First-principles data

* Ni3Ga2Al (P6/mmm): r²SCAN volumetric mass density 6.86 g cm⁻³, cohesive energy (E_coh) 4.30 eV/atom, total density of states (TDOS) at EF 0.357 per eV per atom
* NbPtSn (F-43m): PBE volumetric mass density 10.76 g cm⁻³, energy relative to the most stable decomposition products 140 meV/atom, cohesive energy (E_coh) 5.56 eV/atom, total density of states (TDOS) at EF 1.12 per eV per atom
* Ba2 Ga1 Pt1 (R3m, #160): r²SCAN volumetric mass density 5.79 g cm⁻³, energy relative to the most stable decomposition products 25 meV/atom, cohesive energy (E_coh) 3.86 eV/atom, total density of states (TDOS) at EF 0.81 per eV per atom
* ordered Zr0.5Ti0.5Se2 (P2/c, #13): r2SCAN+rVV10 volumetric mass density 5.13 g cm⁻³, energy relative to the most stable decomposition products 27 meV/atom, cohesive energy (E_coh) 5.03 eV/atom
* Cu1 H1 Rh1 (P4/mmm, #123): r²SCAN volumetric mass density 9.89 g cm⁻³, energy relative to the most stable decomposition products 45 meV/atom, cohesive energy (E_coh) 3.86 eV/atom, total density of states (TDOS) at EF 0.73 per eV per atom
* L10 AgAu: r²SCAN volumetric mass density 14.58 g cm⁻³, energy relative to the most stable decomposition products -6 meV/atom, cohesive energy (E_coh) 3.22 eV/atom, total density of states (TDOS) at EF 0.26 per eV per atom
* HBO2 (metaboric acid) (P2_12_12_1, #19): PBEsol volumetric mass density 2.59 g cm⁻³; vs observed: HBO2 (cubic, P-43n): density 2.486 g/cm³ (298 K)
* Bi2Te (P4/nmm): r2SCAN+D4 volumetric mass density 8.50 g cm⁻³, energy relative to the most stable decomposition products 71 meV/atom, total density of states (TDOS) at EF 0.18 per eV per atom
* Bi1 Cs2 F6 Tl1 (I4/m, #87): r²SCAN volumetric mass density 5.72 g cm⁻³, energy relative to the most stable decomposition products 13 meV/atom, cohesive energy (E_coh) 3.72 eV/atom
* Be3 Co1 (Pm-3m, #221): r²SCAN volumetric mass density 4.27 g cm⁻³, energy relative to the most stable decomposition products 53 meV/atom, cohesive energy (E_coh) 4.20 eV/atom, total density of states (TDOS) at EF 0.44 per eV per atom
* KCuH2 (I4/mcm): r²SCAN volumetric mass density 2.78 g cm⁻³, energy relative to the most stable decomposition products 130 meV/atom, cohesive energy (E_coh) 2.42 eV/atom
* InNbO4 (P2/c): r2SCAN+rVV10 volumetric mass density 6.27 g cm⁻³, energy relative to the most stable decomposition products -58 meV/atom, cohesive energy (E_coh) 6.03 eV/atom
* Li1 Pt2 Zn1 (I4/mmm, #139): r²SCAN volumetric mass density 14.07 g cm⁻³, energy relative to the most stable decomposition products 16 meV/atom, cohesive energy (E_coh) 4.23 eV/atom, total density of states (TDOS) at EF 0.27 per eV per atom
* Al2 O12 Te1 W2 (Cmm2, #35): r²SCAN volumetric mass density 6.75 g cm⁻³, energy relative to the most stable decomposition products 156 meV/atom, cohesive energy (E_coh) 5.69 eV/atom
* ScTeBr (Pmmn): vdW-DF3-opt2 volumetric mass density 4.69 g cm⁻³, energy relative to the most stable decomposition products 24 meV/atom
* Rh1 Sn1 (P2_1/c, #14): r²SCAN volumetric mass density 10.74 g cm⁻³, energy relative to the most stable decomposition products 46 meV/atom, cohesive energy (E_coh) 4.79 eV/atom, total density of states (TDOS) at EF 0.22 per eV per atom
* Li4Mn2CuAs3 (P63/mmc): r²SCAN volumetric mass density 4.17 g cm⁻³, cohesive energy (E_coh) 3.17 eV/atom
* La2 Sb3 Yb2 (I2_13, #199): r²SCAN volumetric mass density 7.52 g cm⁻³, energy relative to the most stable decomposition products 45 meV/atom, cohesive energy (E_coh) 4.06 eV/atom, total density of states (TDOS) at EF 0.82 per eV per atom
* Ag2 Ba1 Cu1 Te3 (C2/m, #12): r²SCAN volumetric mass density 6.87 g cm⁻³, energy relative to the most stable decomposition products 68 meV/atom, cohesive energy (E_coh) 3.26 eV/atom, total density of states (TDOS) at EF 0.07 per eV per atom
* Er1 I1 Se1 (Pmmn, #59): vdW-DF-cx volumetric mass density 6.15 g cm⁻³, energy relative to the most stable decomposition products 6 meV/atom
* aphthitalite (K1.5Na0.5SO4): r2SCAN+rVV10 volumetric mass density 2.80 g cm⁻³, energy relative to the most stable decomposition products -5 meV/atom, cohesive energy (E_coh) 4.43 eV/atom; vs observed: density 2.7 g/cm³ (glaserite (aphthitalite))
* Cl2 Cu1 H4 N1 (I-4, #82): r2SCAN+D4 volumetric mass density 2.72 g cm⁻³, energy relative to the most stable decomposition products 16 meV/atom
* P1 S1 Y1 (Pnma, #62): r²SCAN volumetric mass density 4.20 g cm⁻³, energy relative to the most stable decomposition products -41 meV/atom, cohesive energy (E_coh) 5.29 eV/atom
* sulvanite-type copper tantalum telluride: r²SCAN volumetric mass density 6.91 g cm⁻³, energy relative to the most stable decomposition products -96 meV/atom, cohesive energy (E_coh) 3.92 eV/atom
* LaV2B6 (Immm): r²SCAN volumetric mass density 5.63 g cm⁻³, energy relative to the most stable decomposition products 54 meV/atom, cohesive energy (E_coh) 6.30 eV/atom, total density of states (TDOS) at EF 0.43 per eV per atom
* Cd1 Pt1 Sn1 (P4/nmm, #129): r²SCAN volumetric mass density 10.73 g cm⁻³, energy relative to the most stable decomposition products 41 meV/atom, cohesive energy (E_coh) 3.75 eV/atom, total density of states (TDOS) at EF 0.40 per eV per atom
* Ca1 La2 Si2 Te2 (R-3m, #166): r²SCAN volumetric mass density 5.31 g cm⁻³, energy relative to the most stable decomposition products 12 meV/atom, cohesive energy (E_coh) 4.81 eV/atom, total density of states (TDOS) at EF 0.28 per eV per atom
* K1 P2 (Cmcm, #63): r2SCAN+rVV10 volumetric mass density 1.90 g cm⁻³, energy relative to the most stable decomposition products 86 meV/atom, cohesive energy (E_coh) 3.10 eV/atom, total density of states (TDOS) at EF 0.17 per eV per atom
* La3 Sb3 Sc1 Te2 (P6_3/mcm, #193): r2SCAN+rVV10 volumetric mass density 6.85 g cm⁻³, energy relative to the most stable decomposition products 86 meV/atom, cohesive energy (E_coh) 4.82 eV/atom, total density of states (TDOS) at EF 0.21 per eV per atom
* beta-cuprous thiocyanate (P6_3mc, #186): r2SCAN+rVV10 volumetric mass density 3.04 g cm⁻³, energy relative to the most stable decomposition products 302 meV/atom, cohesive energy (E_coh) 4.78 eV/atom; vs observed: CuSCN (phase not stated): density 2843 kg/m³ (298 K)
* Au2 Pd1 Ti1 (Pmmn, #59): r²SCAN volumetric mass density 14.10 g cm⁻³, energy relative to the most stable decomposition products -4 meV/atom, cohesive energy (E_coh) 4.37 eV/atom, total density of states (TDOS) at EF 0.37 per eV per atom
* K2CuInP2 (Ibam): r²SCAN volumetric mass density 3.72 g cm⁻³, energy relative to the most stable decomposition products 86 meV/atom, cohesive energy (E_coh) 2.85 eV/atom